Computed values

(2×1) Si(100) with one hydrogen atom chemisorbed on each atom of the surface dimers, etch step (*Si)2(*SiH)CH + HCl(g) → (*Si)(*SiH)CH2 + *SiCl (HCl breaking the C-Si back bond; C in place of the reacting Si atom), A_cell = 1.18 nm² by r2SCAN+rVV10 (remark: not checked against measurements) → adsorption energy of the pre-reaction complex (negative if exothermic) -0.24 eV, reaction energy from separated reactants to product -0.34 eV
gaseous AlCl2(hfac), name: dichloro(hexafluoroacetylacetonato)aluminium by ωB97X-D3(BJ) → Al(center)–Cl(ligand) distance 2.083 Å, Al(center)–O(ligand) distance 1.828 Å, Cl–Al–Cl angle 121 deg, Cl–Al–O interatomic angle 110 deg, O–Al–O angle 94 deg
gas-phase ligand exchange CuI + SiH3N(CH3)2 → Cu(N(CH3)2) + SiH3I by collision-limit rate theory on CCSD(T)//ωB97X-D3(BJ) (remark: not checked against measurements; no saddle was found, and the real rate may be far lower; the pair may be trapped as a complex) → common logarithm of an upper bound on the second-order rate coefficient in cm³ molecule⁻¹ s⁻¹ at 100 °C in the infinite-pressure limit -30.9, common logarithm of an upper bound on the second-order rate coefficient in cm³ molecule⁻¹ s⁻¹ at 200 °C in the infinite-pressure limit -26.2, common logarithm of an upper bound on the second-order rate coefficient in cm³ molecule⁻¹ s⁻¹ at 300 °C in the infinite-pressure limit -23.2, common logarithm of an upper bound on the second-order rate coefficient in cm³ molecule⁻¹ s⁻¹ at 400 °C in the infinite-pressure limit -21.1
intermediate of the gas-phase reaction SiCl(CH3)3 + Si(NH2)(OSiH3)3 → Si(CH3)3(NHSi(OSiH3)3) + HCl, singlet, whose only reacting bonds are the old H-N and the new Si-N; second reactant: a molecular model of an amino group on oxide; surface modeled: silicon oxynitride by PW6B95-D3(BJ)//ωB97X-D3(BJ) (remark: not checked against measurements) → ΔH_298 with respect to the isolated reactants 15.6 kJ/mol
clean cobalt (0001) surface, reaction MoO2Cl2 → MoOCl2* + O* at a full inhibitor layer of (dimethylamino)trimethylsilane (bound by SiMe3(NMe2) → SiC5H14N* + ½ H2; 2.0 per nm²), supercell area 1.47 nm², p_gas = 10 Pa by transition-state theory on r2SCAN+rVV10 (remark: not checked against measurements; its electronic state is in doubt; with estimated vibrations) → log10 of the forward prefactor in s⁻¹ at 400 °C, with the adsorbed state as the initial state 13.2, log10(k/s⁻¹) from the adsorbed state at 400 °C 5.9
Ru(0001) with one hcp-bound O atom per four top-layer Ru atoms (2×2 periodicity), Si atom (bonded to 3 H, and to 3 Ru of the surface) of intact adsorbed SiH3, surface coverage 0.99 nm⁻² by r2SCAN+rVV10 (remark: at best metastable, as a reacted form is lower) → minimum Si–H bond length 1.49 Å, longest Si–H bond 1.71 Å, smallest r(Si–Ru) to a substrate atom 2.45 Å, length of the longest bond from silicon to surface ruthenium 2.72 Å, z coordinate relative to the highest non-hydrogen atom of the slab without adsorbate 0.9 Å
BN (P63mc), inclusion of four cubically stacked layers on (0001), both faces together by HSE06 on r2SCAN geometries → change in electron potential energy across the fault in the direction of the cation face -0.175 eV
gas-phase dissociative electron attachment e⁻ + HfCl(OMe)3 → HfCl(OMe)2⁻ + OCH3 by B2GP-PLYP-D3(BJ)//ωB97X-D3(BJ) (remark: not checked against measurements) → reaction threshold energy from thermochemistry at 0 K 4.60 eV
monoclinic HfO2 (P21/c), In on Hf's site, charge -1, no free-carrier scattering, averaged over directions by HSE06 (partly with r2SCAN force constants) + T-matrix and Boltzmann transport (remark: the same calculation in r2SCAN missed its lab check on dopants that give free carriers; the defect's scattering is probably a little low; the host's anharmonic force constants fit less well than usual) → lattice thermal conductivity κ_L (300 K, 1e17 defects/cm³) 13.1 W/mK, κ_lat(300 K) at a defect concentration of 1×10¹⁸ cm⁻³ 13.0 W/mK, κ_lat(300 K) at a defect concentration of 1×10¹⁹ cm⁻³ 13.0 W/mK, lattice heat conductivity for 1 × 10²⁰ defects per cubic centimetre at 300 K 12.4 W/mK, lattice part of the thermal conductivity at 300 K with 1 × 10²¹ defects per cm³ 9.27 W/mK
short-circuited Pt(001)/PbTiO3(001)/Pt(001) capacitor with a tetragonal P4mm film, 17 cation planes thick, ending in TiO2, fcc Pt strained to fit the film, abrupt single-domain model, with Nb in place of all the outermost cations at its top interface, polarized toward the top interface, at the interface that the polarization points away from by r2SCAN+rVV10 (remark: not checked against measurements) → interplanar distance from the film's interfacial cation layer to the nearest electrode plane 2.35 Å, corrugation of the electrode plane nearest the film 0.00 Å, net Bader charge on the half of the electrode adjacent to the interface 1.66 e/nm², mean O Bader charge (outermost O sites of the film) -1.09 e, maximum protrusion of film oxygen beyond the film's outermost cations 0.29 Å
Cl atom adsorbed on Mo(110) at an O precoverage of 10.7 nm⁻², slab cell with a surface area of 1.12 nm² by rev-vdW-DF2 (remark: the layer has a lower arrangement that the search missed) → Bader charge on the adsorbate (net) -0.51 e, ΔΦ_ads 0.04 eV, ω_max of the adsorbate (harmonic) 251 cm⁻¹
the gas-phase reaction ZrCl3(NHEt) → ZrCl3(NH2) + C2H4 by transition-state theory on CCSD(T)//PBE0-D3(BJ) (remark: not checked against measurements) → decadic logarithm of k∞ in s⁻¹ at a temperature of 200 °C -20.7, decadic logarithm of k∞ in s⁻¹ at a temperature of 300 °C -14.6, decadic logarithm of k∞ in s⁻¹ at a temperature of 400 °C -10.4